Relaxed structures from a DFT study of an O vacancy near the interface of amorphous SiO2 on monolayer MoS2

They can include metastable forms and reference structures, such as a clean host or a free molecule. Learned potentials proposed many of the starting structures, and made any amorphous part.

A reaction's end (H10Mo16O85S32Si41), relaxed in r2SCAN+rVV10:
184
Lattice="12.6898 0 0 0 10.9897 0 0 0 22.2049" pbc="T T T"
S 2.486 2.709 1.593
S 5.654 2.704 1.592
S 8.827 2.697 1.577
S 12.005 2.701 1.575
S 7.235 5.447 1.591
S 0.907 5.458 1.588
S 4.069 5.453 1.602
S 10.416 5.452 1.575
S 2.5 8.199 1.633
S 5.654 8.2 1.601
S 8.828 8.209 1.591
S 11.998 8.194 1.595
S 0.903 10.943 1.594
S 4.068 10.947 1.6
S 7.236 10.944 1.591
S 10.415 10.936 1.581
Mo 0.899 1.789 3.143
Mo 7.244 1.788 3.144
Mo 10.415 1.784 3.133
Mo 8.833 4.529 3.133
Mo 12.002 4.538 3.129
Mo 7.249 7.283 3.143
Mo 10.41 7.281 3.14
Mo 8.826 10.028 3.145
Mo 12.002 10.028 3.145
Mo 4.071 1.791 3.15
Mo 2.484 4.536 3.156
Mo 5.655 4.532 3.153
Mo 0.894 7.28 3.156
Mo 4.08 7.276 3.167
Mo 2.486 10.04 3.165
Mo 5.656 10.034 3.158
S 2.481 2.702 4.708
S 5.661 2.701 4.708
S 8.835 2.702 4.695
S 11.997 2.712 4.674
S 0.886 5.446 4.708
S 4.073 5.442 4.718
S 7.253 5.446 4.699
S 10.412 5.445 4.683
S 2.483 8.199 4.718
S 5.672 8.195 4.709
S 8.828 8.194 4.701
S 11.992 8.195 4.707
S 10.41 10.94 4.684
S 0.889 10.955 4.712
S 4.072 10.96 4.714
S 7.247 10.952 4.707
H 11.598 6.788 7.127
O 10.771 1.497 7.194
H 4.675 8.519 7.154
H 10.666 0.598 7.52
O 4.427 9.359 7.55
O 10.825 4.071 7.693
O 10.853 6.733 7.737
H 10.039 8.273 7.727
O 0.437 2.729 7.823
O 9.507 9.089 7.779
O 7.028 9.836 8.005
Si 11.497 2.649 8.052
O 5.073 0.672 8.531
Si 5.507 10.106 8.492
Si 10.717 5.38 8.645
O 2.959 2.22 8.726
Si 8.243 9.078 8.777
Si 1.405 2.394 9.094
O 7.787 7.588 9.246
O 9.26 5.427 9.328
Si 4.378 1.815 9.424
O 5.414 3.04 9.527
O 6.574 5.301 9.64
O 0.795 0.999 9.73
O 11.285 2.377 9.656
O 11.942 5.322 9.695
Si 7.924 6.137 9.924
O 5.494 9.573 10.021
O 8.597 9.889 10.126
O 1.205 3.576 10.197
O 3.975 5.063 10.199
O 1.639 6.167 10.342
Si 5.439 4.413 10.374
O 11.043 10.872 10.394
Si 12.023 1.169 10.45
O 3.863 7.605 10.515
Si 0.544 4.996 10.598
Si 3.143 6.231 10.919
O 4.094 1.419 10.968
Si 9.55 10.773 11.044
Si 4.498 8.942 11.102
O 8.92 1.283 11.172
O 3.278 9.97 11.401
O 8.027 6.116 11.546
O 12.351 1.55 11.989
O 5.633 4.279 11.992
O 10.501 5.904 12.021
Si 3.567 0.409 12.102
H 2.751 3.316 12.051
O 0.188 5.053 12.194
O 8.985 3.678 12.261
Si 8.443 2.164 12.451
Si 9.07 5.292 12.463
O 3.143 6.09 12.534
O 5.37 8.738 12.461
O 0.542 10.093 12.482
O 9.622 10.13 12.538
O 6.821 2.132 12.57
H 2.771 3.78 12.627
O 12.428 7.626 12.701
O 2.239 1.045 12.756
Si 0.669 0.673 12.896
Si 11.854 6.124 12.871
O 4.731 0.165 13.213
Si 5.914 3.299 13.266
Si 0.595 8.778 13.421
O 2.13 8.265 13.617
Si 5.684 9.882 13.583
O 7.23 10.32 13.626
O 8.978 1.348 13.765
Si 8.791 10.715 13.815
Si 2.767 6.806 13.924
O 8.903 5.633 14.024
O 0.193 0.87 14.42
O 6.918 4.016 14.366
O 11.465 5.98 14.441
O 1.643 5.968 14.76
O 4.13 6.902 14.803
O 0.035 9.249 14.884
O 2.995 3.832 14.993
O 5.31 9.271 15.026
Si 4.33 2.928 15.075
Si 9.993 6.067 15.129
O 9.383 10.108 15.174
Si 0.375 10.699 15.541
O 3.872 1.459 15.592
O 9.457 7.51 15.616
Si 1.967 4.774 15.81
Si 4.75 7.98 15.828
Si 6.87 3.79 15.98
O 1.926 10.713 15.991
O 5.288 3.552 16.271
O 0.692 3.904 16.342
Si 9.272 8.957 16.3
O 7.703 2.446 16.388
O 10.055 5.032 16.368
Si 2.885 0.817 16.698
O 12.138 0.09 16.763
O 5.949 7.405 16.776
O 3.583 8.501 16.822
O 7.504 4.995 16.871
O 2.679 5.398 17.13
O 7.838 9.166 17.061
O 9.863 1.258 17.341
O 10.487 9.071 17.334
O 2.01 1.942 17.454
Si 8.988 4.938 17.583
Si 8.556 2.112 17.737
Si 0.828 3.019 17.725
O 3.75 0.024 17.803
Si 11.332 0.898 17.892
Si 6.67 8.371 17.887
Si 3.847 9.432 18.125
O 12.17 2.258 18.197
O 9.073 3.526 18.364
O 5.433 9.24 18.526
H 7.033 0.691 18.593
O 9.33 6.143 18.577
Si 2.296 5.33 18.716
O 12.631 8.681 18.824
Si 11.106 9.229 18.817
O 7.647 1.381 18.854
O 1.308 4.039 18.89
O 11.174 10.838 19.135
O 1.533 6.66 19.175
O 7.427 7.733 19.164
O 2.682 9.037 19.176
H 4.268 4.531 19.393
O 3.636 5.219 19.616
Si 1.315 8.212 19.558
Si 8.907 7.26 19.672
O 10.062 8.408 19.765
O 1.015 8.434 21.124
O 8.797 6.649 21.157
H 8.03 6.121 21.398
H 1.738 8.343 21.757

A reaction's end (H10Mo16O85S32Si41), relaxed in r2SCAN+rVV10:
184
Lattice="12.6898 0 0 0 10.9897 0 0 0 22.2049" pbc="T T T"
S 0.885 0.016 1.505
S 4.055 0.017 1.5
S 7.229 0.015 1.5
S 10.404 0.008 1.498
S 2.471 2.77 1.498
S 5.648 2.765 1.499
S 8.82 2.758 1.497
S 11.992 2.763 1.494
S 0.89 5.516 1.501
S 4.059 5.508 1.507
S 7.228 5.502 1.508
S 10.408 5.509 1.5
S 2.483 8.255 1.536
S 5.646 8.256 1.505
S 8.822 8.266 1.505
S 11.983 8.252 1.511
Mo 0.889 1.849 3.055
Mo 7.234 1.847 3.056
Mo 10.406 1.843 3.053
Mo 4.059 1.852 3.05
Mo 2.473 4.596 3.063
Mo 5.643 4.59 3.063
Mo 8.823 4.587 3.055
Mo 11.992 4.597 3.051
Mo 0.882 7.339 3.068
Mo 4.067 7.333 3.068
Mo 7.241 7.34 3.054
Mo 10.4 7.338 3.062
Mo 2.473 10.1 3.068
Mo 5.643 10.095 3.059
Mo 8.815 10.086 3.058
Mo 11.99 10.087 3.061
S 0.882 0.023 4.622
S 4.058 0.034 4.61
S 7.229 0.019 4.616
S 10.396 0.009 4.602
S 2.474 2.761 4.614
S 5.646 2.759 4.615
S 8.823 2.757 4.615
S 11.993 2.771 4.596
S 0.881 5.507 4.622
S 4.061 5.504 4.624
S 7.238 5.505 4.613
S 10.402 5.503 4.61
S 2.475 8.26 4.622
S 5.658 8.253 4.605
S 8.814 8.254 4.618
S 11.984 8.256 4.623
H 4.81 8.766 6.801
O 11.084 1.429 7.141
H 11.84 6.78 7.17
O 4.563 9.543 7.313
H 10.805 0.579 7.497
H 10.238 8.436 7.647
O 11.015 4.022 7.658
O 11.062 6.712 7.734
O 9.707 9.248 7.71
O 0.634 2.751 7.913
O 7.161 9.861 7.923
Si 11.691 2.608 8.053
Si 5.625 10.096 8.395
O 5.265 0.664 8.633
Si 10.887 5.336 8.602
Si 8.412 9.149 8.675
O 3.099 2.179 8.847
O 8.072 7.62 9.069
Si 1.546 2.363 9.207
O 9.399 5.372 9.214
O 6.689 5.454 9.348
Si 4.578 1.864 9.449
O 5.542 3.151 9.356
O 11.401 2.303 9.642
O 12.059 5.232 9.713
Si 8.087 6.169 9.743
O 0.912 0.947 9.768
O 5.512 9.296 9.795
O 8.674 9.931 10.06
Si 5.623 4.55 10.16
O 4.124 5.142 10.215
O 1.317 3.506 10.358
O 1.735 6.093 10.433
O 11.142 10.806 10.411
Si 12.127 1.101 10.463
Si 0.625 4.94 10.679
O 3.794 7.625 10.843
O 4.446 1.557 11.035
Si 9.63 10.761 11.025
O 9.044 1.289 11.141
Si 3.215 6.16 11.072
Si 4.591 8.977 11.064
O 3.493 10.149 11.288
O 8.145 6.13 11.365
O 6.085 4.46 11.71
O 12.436 1.449 12.013
O 10.562 6.027 11.968
Si 3.755 0.545 12.082
O 9.166 3.701 12.161
O 0.208 5.091 12.256
Si 9.153 5.324 12.338
Si 8.61 2.199 12.414
O 5.569 8.889 12.355
O 9.627 10.104 12.514
O 2.38 1.209 12.604
O 6.998 2.231 12.572
O 0.868 10.075 12.57
O 3.163 5.812 12.669
O 12.465 7.714 12.761
Si 0.873 0.685 12.89
Si 11.884 6.209 12.87
Si 5.993 3.444 12.964
H 4.604 3.043 13.129
O 4.758 0.198 13.314
Si 0.738 8.767 13.514
Si 5.767 9.931 13.582
O 9.143 1.368 13.726
O 2.163 8.017 13.734
O 7.278 10.453 13.687
Si 8.864 10.745 13.807
O 8.896 5.567 13.913
Si 2.78 6.549 14.067
O 6.53 4.133 14.346
O 0.469 0.922 14.425
O 11.437 6.044 14.419
H 4.802 1.955 14.911
O 4.147 6.779 14.916
O 5.386 9.169 14.944
O 1.707 5.702 14.967
O 0.214 9.33 14.958
Si 9.942 6.046 15.057
O 9.419 10.07 15.151
O 9.319 7.461 15.532
O 2.979 3.592 15.58
Si 0.425 10.811 15.61
Si 4.764 7.964 15.82
Si 6.78 3.887 15.928
Si 4.241 2.7 16.028
O 7.642 2.511 16.161
Si 1.855 4.599 16.162
O 10.08 5.011 16.293
Si 9.241 8.903 16.253
O 1.861 10.895 16.352
O 11.927 0.226 16.592
O 0.589 3.648 16.585
O 5.346 3.705 16.66
O 7.555 5.08 16.707
O 5.931 7.387 16.802
O 3.613 8.621 16.756
O 3.821 1.618 17.138
O 7.831 9.149 17.059
O 10.511 8.911 17.237
O 9.52 1.023 17.329
Si 8.986 4.894 17.481
O 2.279 5.35 17.548
Si 2.562 0.715 17.564
Si 8.333 2.087 17.583
Si 11.046 0.81 17.81
Si 6.672 8.342 17.9
Si 0.416 2.894 18.039
O 1.467 1.671 18.241
O 11.642 2.256 18.231
O 8.964 3.453 18.209
Si 3.769 9.139 18.288
H 6.698 0.779 18.447
O 9.333 6.038 18.542
O 7.249 1.538 18.647
O 5.4 9.164 18.567
O 3.205 10.627 18.566
O 12.673 8.602 18.731
Si 11.124 9.099 18.721
O 11.092 10.705 19.015
Si 1.826 5.179 19.123
O 7.458 7.682 19.145
O 0.74 3.972 19.187
O 2.771 8.219 19.166
Si 8.931 7.162 19.631
H 3.836 4.358 19.685
O 1.048 6.446 19.731
Si 1.214 8.051 19.659
O 10.115 8.278 19.702
O 3.135 4.912 20.035
O 8.82 6.566 21.121
O 0.99 8.822 21.055
H 8.045 6.057 21.375
H 1.664 8.711 21.739

A reaction's end (H10Mo16O85S32Si41), relaxed in HSE06+D3(BJ):
184
Lattice="12.6898 0 0 0 10.9897 0 0 0 22.2049" pbc="T T T"
S 2.441 2.732 1.615
S 5.611 2.728 1.616
S 8.783 2.72 1.603
S 11.96 2.724 1.6
S 0.861 5.479 1.611
S 4.024 5.474 1.623
S 7.192 5.47 1.615
S 10.372 5.474 1.601
S 5.61 8.223 1.623
S 8.784 8.232 1.614
S 11.953 8.218 1.615
S 0.857 10.967 1.616
S 4.023 10.97 1.621
S 7.192 10.967 1.614
S 10.37 10.96 1.604
S 2.454 8.222 1.651
Mo 0.855 1.812 3.146
Mo 7.2 1.811 3.149
Mo 10.37 1.807 3.138
Mo 8.788 4.552 3.139
Mo 11.957 4.561 3.134
Mo 7.206 7.305 3.147
Mo 10.366 7.304 3.143
Mo 8.781 10.05 3.148
Mo 11.957 10.05 3.147
Mo 4.026 1.814 3.153
Mo 2.439 4.559 3.158
Mo 5.611 4.555 3.156
Mo 0.849 7.303 3.156
Mo 4.033 7.298 3.167
Mo 2.44 10.062 3.165
Mo 5.61 10.058 3.159
S 2.436 2.725 4.691
S 5.615 2.724 4.692
S 8.791 2.724 4.68
S 11.954 2.736 4.658
S 0.842 5.47 4.69
S 4.027 5.466 4.7
S 7.208 5.469 4.683
S 10.368 5.469 4.668
S 2.436 8.222 4.696
S 5.626 8.217 4.686
S 8.784 8.217 4.682
S 11.949 8.218 4.687
S 0.845 10.976 4.693
S 4.025 10.983 4.694
S 7.201 10.974 4.69
S 10.365 10.962 4.668
H 4.758 8.631 6.97
O 10.792 1.517 7.169
H 11.662 6.801 7.167
H 10.669 0.623 7.492
O 4.446 9.368 7.499
O 10.847 4.079 7.7
H 10.035 8.232 7.735
O 0.454 2.734 7.819
O 10.903 6.737 7.75
O 9.49 9.037 7.767
Si 11.516 2.655 8.042
O 7.031 9.818 7.993
O 5.091 0.674 8.52
Si 5.509 10.105 8.461
O 2.968 2.21 8.732
Si 10.743 5.386 8.651
Si 8.238 9.06 8.772
Si 1.413 2.387 9.089
O 9.282 5.446 9.319
O 7.781 7.583 9.276
Si 4.39 1.805 9.42
O 5.42 3.032 9.536
O 11.298 2.361 9.639
O 0.799 0.988 9.704
O 6.607 5.27 9.66
O 11.96 5.315 9.704
Si 7.943 6.128 9.934
O 5.47 9.558 9.977
O 8.605 9.899 10.097
O 1.209 3.558 10.2
O 4.008 5.062 10.22
O 1.663 6.14 10.346
Si 12.035 1.156 10.433
Si 5.461 4.397 10.391
O 11.044 10.87 10.386
O 3.867 7.592 10.538
Si 0.561 4.981 10.604
Si 3.161 6.216 10.935
O 4.113 1.392 10.956
Si 9.551 10.77 11.03
Si 4.512 8.934 11.088
O 8.92 1.276 11.173
O 3.296 9.954 11.408
O 8.057 6.095 11.552
O 12.375 1.522 11.97
O 5.645 4.252 12.006
O 10.52 5.888 12.032
Si 3.587 0.394 12.095
H 2.711 3.278 12.107
O 0.202 5.048 12.196
O 9.014 3.663 12.275
O 5.417 8.751 12.424
Si 8.467 2.153 12.461
Si 9.095 5.275 12.473
O 3.149 6.07 12.546
O 0.566 10.07 12.483
O 9.619 10.112 12.514
O 6.851 2.132 12.607
H 2.807 3.774 12.645
O 2.256 1.028 12.735
O 12.431 7.615 12.723
Si 0.691 0.651 12.88
Si 11.87 6.11 12.879
O 4.747 0.156 13.207
Si 5.936 3.293 13.291
Si 0.611 8.764 13.428
O 2.135 8.235 13.625
Si 5.711 9.88 13.561
O 7.248 10.327 13.618
O 9.017 1.327 13.758
Si 8.812 10.699 13.8
Si 2.78 6.785 13.935
O 8.926 5.614 14.03
O 0.222 0.861 14.4
O 6.924 4.023 14.39
O 11.482 5.954 14.446
O 1.671 5.95 14.786
O 4.148 6.896 14.799
O 0.065 9.251 14.887
O 3.037 3.838 15.029
O 5.343 9.25 14.992
Si 4.358 2.918 15.101
Si 10.014 6.053 15.133
O 9.401 10.082 15.153
Si 0.391 10.704 15.532
O 3.881 1.456 15.608
O 9.486 7.499 15.605
Si 1.994 4.764 15.839
Si 4.777 7.978 15.809
Si 6.892 3.78 15.998
O 1.927 10.73 16.014
O 5.32 3.521 16.298
Si 9.295 8.943 16.286
O 7.737 2.444 16.395
O 0.725 3.881 16.358
O 10.068 5.037 16.384
O 12.127 0.098 16.729
Si 2.9 0.817 16.718
O 5.97 7.405 16.762
O 3.616 8.514 16.794
O 7.522 4.982 16.891
O 7.862 9.15 17.043
O 2.678 5.395 17.167
O 10.505 9.058 17.322
O 9.874 1.244 17.375
O 2.043 1.941 17.491
Si 9.005 4.93 17.597
Si 0.849 3.005 17.744
O 3.765 0.014 17.812
Si 8.574 2.11 17.751
Si 11.351 0.882 17.889
Si 6.693 8.367 17.871
Si 3.869 9.421 18.111
O 12.195 2.233 18.199
O 9.098 3.52 18.373
O 5.455 9.232 18.509
H 7.027 0.714 18.602
O 9.338 6.122 18.604
Si 2.302 5.311 18.75
O 12.652 8.643 18.809
Si 11.134 9.205 18.8
O 7.647 1.395 18.861
O 1.304 4.029 18.912
O 7.45 7.737 19.148
O 11.219 10.81 19.121
O 1.557 6.639 19.234
O 2.704 9.005 19.15
H 4.269 4.484 19.395
O 3.644 5.167 19.639
Si 1.335 8.201 19.56
Si 8.92 7.26 19.673
O 10.085 8.395 19.75
O 1.036 8.478 21.114
O 8.792 6.68 21.166
H 8.022 6.166 21.413
H 1.745 8.378 21.757

A reaction's end (H10Mo16O85S32Si41), relaxed in HSE06+D3(BJ):
184
Lattice="12.6898 0 0 0 10.9897 0 0 0 22.2049" pbc="T T T"
S 0.853 0.063 1.492
S 4.024 0.064 1.485
S 7.2 0.062 1.489
S 10.374 0.056 1.487
S 2.439 2.817 1.486
S 5.619 2.812 1.489
S 8.791 2.805 1.488
S 11.961 2.809 1.485
S 7.198 5.547 1.5
S 0.858 5.56 1.492
S 4.028 5.553 1.496
S 10.38 5.554 1.492
S 2.453 8.301 1.524
S 5.617 8.302 1.493
S 8.793 8.311 1.494
S 11.953 8.298 1.498
Mo 0.858 1.895 3.025
Mo 4.028 1.899 3.018
Mo 7.204 1.893 3.027
Mo 10.376 1.89 3.025
Mo 2.443 4.642 3.032
Mo 5.612 4.637 3.033
Mo 8.794 4.633 3.027
Mo 11.962 4.642 3.024
Mo 0.851 7.385 3.035
Mo 4.036 7.379 3.035
Mo 7.212 7.386 3.023
Mo 10.371 7.385 3.031
Mo 2.442 10.146 3.033
Mo 5.612 10.142 3.025
Mo 8.785 10.133 3.027
Mo 11.959 10.133 3.029
S 11.963 2.815 4.548
S 5.627 8.299 4.548
S 0.853 0.068 4.569
S 4.026 0.082 4.554
S 7.198 0.063 4.564
S 10.366 0.054 4.552
S 2.443 2.807 4.564
S 5.614 2.804 4.565
S 8.793 2.803 4.566
S 10.373 5.55 4.562
S 0.851 5.554 4.571
S 4.029 5.55 4.574
S 7.208 5.553 4.564
S 2.443 8.307 4.568
S 8.785 8.301 4.566
S 11.955 8.302 4.57
H 4.891 8.927 6.64
O 11.105 1.436 7.12
H 11.888 6.755 7.175
O 4.611 9.648 7.21
H 10.816 0.588 7.461
O 11.036 4.01 7.681
O 11.108 6.696 7.73
H 10.228 8.402 7.658
O 9.691 9.207 7.71
O 0.65 2.734 7.919
O 7.167 9.869 7.962
Si 11.709 2.594 8.056
Si 5.618 10.105 8.377
Si 10.912 5.333 8.607
O 5.285 0.661 8.705
Si 8.413 9.137 8.695
O 3.108 2.172 8.869
O 8.058 7.619 9.103
Si 1.554 2.35 9.216
O 9.421 5.391 9.204
O 5.532 3.159 9.394
O 6.717 5.428 9.368
Si 4.58 1.867 9.489
O 11.421 2.262 9.637
O 12.074 5.23 9.726
O 5.404 9.208 9.7
O 0.932 0.93 9.77
Si 8.105 6.16 9.752
O 8.705 9.92 10.072
Si 5.643 4.554 10.196
O 4.163 5.183 10.262
O 1.311 3.49 10.364
O 11.169 10.781 10.435
Si 12.153 1.073 10.47
O 1.755 6.064 10.457
Si 0.633 4.926 10.693
O 3.756 7.634 10.971
Si 4.585 8.979 11.048
Si 9.656 10.745 11.04
O 4.433 1.578 11.074
Si 3.217 6.15 11.129
O 9.085 1.276 11.152
O 3.515 10.166 11.288
O 8.168 6.105 11.371
O 6.106 4.452 11.742
O 12.468 1.414 12.019
O 10.572 6.022 11.98
Si 3.767 0.542 12.109
O 9.203 3.688 12.178
O 0.208 5.081 12.265
Si 9.172 5.309 12.348
O 5.647 8.949 12.271
Si 8.646 2.187 12.418
O 9.636 10.093 12.528
O 7.036 2.221 12.557
O 0.899 10.045 12.61
O 2.394 1.183 12.654
O 3.138 5.769 12.715
O 12.466 7.703 12.787
Si 0.889 0.655 12.917
Si 11.889 6.198 12.882
Si 6.031 3.419 12.98
H 4.646 3.019 13.149
O 4.775 0.181 13.329
Si 0.741 8.742 13.552
Si 5.8 9.923 13.553
O 9.167 1.358 13.733
O 7.296 10.459 13.705
O 2.145 7.969 13.793
Si 8.88 10.739 13.819
O 8.905 5.56 13.917
Si 2.772 6.508 14.114
O 0.465 0.897 14.443
O 6.574 4.069 14.374
O 11.439 6.025 14.427
H 4.771 1.947 14.881
O 4.147 6.741 14.94
O 5.412 9.096 14.87
O 1.716 5.662 15.029
O 0.21 9.314 14.984
Si 9.945 6.04 15.061
O 9.426 10.062 15.163
O 9.329 7.458 15.524
O 2.956 3.541 15.645
Si 0.42 10.793 15.632
Si 4.787 7.943 15.8
Si 4.238 2.656 16.03
Si 6.792 3.827 15.957
O 7.648 2.456 16.219
Si 1.851 4.564 16.222
O 10.074 5.015 16.301
Si 9.247 8.89 16.256
O 1.845 10.876 16.382
O 11.925 0.212 16.611
O 0.576 3.634 16.651
O 5.348 3.652 16.661
O 7.554 5.024 16.738
O 3.655 8.643 16.724
O 5.947 7.377 16.792
O 3.859 1.539 17.116
O 7.837 9.128 17.059
O 10.507 8.886 17.249
O 9.541 0.994 17.396
Si 8.994 4.87 17.494
Si 2.582 0.684 17.576
Si 8.36 2.063 17.636
O 2.288 5.304 17.606
Si 11.069 0.77 17.854
Si 6.679 8.325 17.898
Si 0.438 2.864 18.096
O 9.013 3.432 18.22
O 1.526 1.673 18.263
O 11.683 2.195 18.302
Si 3.781 9.114 18.27
H 6.68 0.833 18.515
O 9.324 6.007 18.563
O 5.405 9.131 18.57
O 3.214 10.593 18.577
O 7.292 1.538 18.725
O 12.666 8.52 18.733
Si 11.13 9.046 18.729
O 11.127 10.646 19.037
O 7.462 7.665 19.141
O 2.767 8.175 19.106
Si 1.846 5.137 19.18
O 0.756 3.935 19.251
Si 8.923 7.136 19.641
H 3.847 4.299 19.733
Si 1.23 8.013 19.65
O 10.115 8.239 19.708
O 1.085 6.413 19.786
O 3.157 4.861 20.084
O 1.037 8.827 21.022
O 8.794 6.552 21.13
H 8.005 6.076 21.393
H 1.701 8.712 21.71
